According to GGA-PBEsol, a (010)-oriented TiCoAl4 surface in Amm2 (slab thickness = 7.8 Å) has a density of states within about 0.2 eV of the Fermi level of 0.636 states/eV per atom.

At the HISS level, a (010)-oriented Zn3STe2 surface in Imm2 (slab thickness = 12.4 Å) shows an electron affinity of 3.34 eV.

According to r²SCAN, the (010) surface of Ga2Al2NP3 in Cm (9.1 Å film) (remark: doubtful: the cell isn't fully relaxed) has an ionization potential of 5.57 eV.

According to HSE, LiHg11Se6Te6 in Cm (close pair) has a theoretical gap between filled and empty levels of 0.000 eV.

At the r²SCAN+D3(BJ) level, Nb2MoVS8 in Pmm2 shows a density of states within about 0.4 eV of the Fermi level of 0.350 states/eV per atom, a spin polarisation near the Fermi level of -9.96 % and a largest spin moment on one atom of 1.331 μB.

At the GGA-PBEsol level, a neutral silver antisite on the magnesium site (Ag_Mg) (next to 6 Ag and 2 Mg) in Mg4Ag3 in R-3 (28-atom simulation cell) (remark: doubtful) shows a density of states within about 0.4 eV of the Fermi level of 0.310 states/eV per atom.

At the HISS level, Pb2O3 (lead sesquioxide) in P2_1/c shows a theoretical smallest direct gap of 2.593 eV.

At the HSE level, Mg2SiGePAs3 in P1 shows a lattice constant a of 5.863 Å, a lattice constant b of 5.902 Å, a lattice constant c of 6.781 Å, a density of 3.614 g/cm³, a mean distance to the nearest neighbour of 2.375 Å and a mean distance from Si to its 4 nearest neighbours of 2.328 Å.